First-principles data

| formula | symmetry | case | method | result |
|---|---|---|---|---|
| TaW$_2$Mo$_3$ | Pm | [100] axis strained uniaxially by -1.5% | PET-MAD-S 1.6 (machine-learned potential) | energy relative to the unstrained cell 3.036 meV/atom; uniaxial stress, positive in tension -4.100 GPa |
| ordered AlAs$_{0.5}$Sb$_{0.5}$ | R3m | +1% equibiaxial strain in (11-20) | PET-OMAD-S (machine-learned potential) | energy relative to the unstrained cell 1.976 meV/atom; mean in-plane stress, positive in tension 1.188 GPa |
| Zn$_3$In$_2$S$_6$ | P3m1 | (0001) biaxial strain, ε$_∥$ = +3.6%, ε$_⊥$ = 0 | r2SCAN+D4 | energy relative to the unstrained cell 26.12 meV/atom; mean in-plane stress, positive in tension 5.054 GPa |
| triclinic Li2H6SeSO10 | P1 | (010) biaxial strain, ε = -0.8% | DFT-PBEsol | energy relative to the unstrained cell 0.212 meV/atom; mean in-plane stress, positive in tension -0.465 GPa |
| WMoSe4 | - | sheet, +0.75% uniaxial strain in its plane, at right angles to a shortest lattice vector | DFT-PBEsol | energy relative to the unstrained cell 0.585 meV/atom; uniaxial stress, positive in tension 0.874 N/m |
| MgZn3O4 | I-42m | +1.2% biaxial strain in the (001) plane | PET-OMAD-S (machine-learned potential) | energy relative to the unstrained cell 1.059 meV/atom; mean in-plane stress, positive in tension 1.172 GPa |
| Mo$_2$Ru$_2$CP$_3$ | P3m1 | +0.75% equibiaxial strain in (0001) | PET-MAD-S 1.6 (machine-learned potential) | energy relative to the unstrained cell 1.433 meV/atom; mean in-plane stress, positive in tension 2.194 GPa |
| GeSi3 | P3m1 | +1.5% biaxial strain in the (0001) plane | CHGNet 0.3.0 (machine-learned potential) | energy relative to the unstrained cell 2.702 meV/atom; mean in-plane stress, positive in tension 1.324 GPa |
| Sr$_2$ZrTiO$_6$ | I4/m | +0.75% equibiaxial strain in (001) | MACE-MPA-0 (machine-learned potential) | energy relative to the unstrained cell 1.262 meV/atom; mean in-plane stress, positive in tension 2.007 GPa |
| Cd6S3Se2Te | Cm | +0.5% uniaxial strain along [100] | Stillinger-Weber (force field) | energy relative to the unstrained cell 0.188 meV/atom; uniaxial stress, positive in tension 0.426 GPa |
| Zn2SnGeO6 | R3 | +1.6% biaxial strain in the (10-10) plane, other dimensions held | rigid-ion Morse (force field) | energy relative to the unstrained cell 7.713 meV/atom; mean in-plane stress, positive in tension 7.274 GPa |
| graphite (C) | P63/mmc | -0.5% biaxial strain in the (0001) plane | GFN1-xTB (tight binding) | energy relative to the unstrained cell 2.035 meV/atom; mean in-plane stress, positive in tension -7.712 GPa |